Calculated properties

Task: estimate the G0W0@HSE06 with spin-orbit coupling result for InSbTeZn (R3m, No. 160) (start: HSE06).
Answer: energy margin of the topological classification (G0W0) 0.19 eV, E_inv (G0W0, negative for inverted bands) -0.19 eV and lasting inversion energy from one-shot GW -0.19 eV

Task: estimate the G0W0@HSE06 with spin-orbit coupling result for Cd2SnAs2 (P-3m1) (start: HSE06).
Answer: energy margin of the topological classification (G0W0) 0.31 eV, E_inv (G0W0, negative for inverted bands) 0.31 eV and lasting inversion energy from one-shot GW 0.31 eV

Q: What does G0W0@HSE06 with spin-orbit coupling give for Sb2Sn2Te5 (P-3m1, No. 164) (start: HSE06)?
A: The energy margin of the topological classification (G0W0) is 0.21 eV and the E_inv (G0W0, negative for inverted bands) is 0.21 eV.

Q: What does G0W0@HSE06 with spin-orbit coupling give for CaSnGe2Se4 (P4/mmm) (start: HSE06)?
A: The energy margin of the topological classification (G0W0) is 0.13 eV, the E_inv (G0W0, negative for inverted bands) is -1.09 eV and the lasting inversion energy from one-shot GW is -0.13 eV.

Task: estimate the G0W0@HSE06 with spin-orbit coupling result for CaPtTe (F-43m, No. 216) (start: HSE06).
Answer: energy margin of the topological classification (G0W0) 0.47 eV, E_inv (G0W0, negative for inverted bands) -0.88 eV and lasting inversion energy from one-shot GW -0.47 eV